1. Al₄Pd₃AgCa₂ (P-4m2, no. 115): PET-OMAD-S (machine-learned potential) bulk modulus K 86 GPa
2. C₅H₈BrIN₂OTe (P-1, no. 2): SevenNet-l3i5+D3(BJ) (machine-learned potential) bulk modulus K 16 GPa
3. CoTaSc₂ (Imm2, no. 44): HSE06 bulk modulus K 109 GPa
4. Ni₄CoFe (C2/m, no. 12): EAM (force field) bulk modulus K 167 GPa
5. RuGe (P6/mmm, no. 191): PBEsol bulk modulus K 187 GPa
6. Al₄N₂AsSb (Pmm2, no. 25): PBEsol bulk modulus K 98 GPa
7. Al₂Au₂CaSr (P-3m1, no. 164): PET-OMat-S (machine-learned potential) bulk modulus K 42 GPa
8. Sn₄Cu₂Ag (R-3m, no. 166): r²SCAN bulk modulus K 74 GPa
9. La4Cd4SiGe3 (C2): r²SCAN bulk modulus K 67 GPa
10. Au₄FeV (Cmmm, no. 65): r²SCAN (remark: doubtful) bulk modulus K 136 GPa
11. Pd₉Co₂Mn (P4/mmm, no. 123): PBEsol bulk modulus K 197 GPa
12. AuAg2InSn4 (P-3m1): PBEsol bulk modulus K 70 GPa
13. OsY₆O₁₂ (R-3, no. 148): MACE-MPA-0 (machine-learned potential) bulk modulus K 138 GPa
14. Al₅BNP₃As₂ (Pm, no. 6): PBEsol bulk modulus K 93 GPa
15. B2 RhFe (Pm-3m), on the lattice of RhGa: LDA bulk modulus K 193 GPa
16. CdMgSe₂ (P-4m2, no. 115): SevenNet-0 (machine-learned potential) bulk modulus K 45 GPa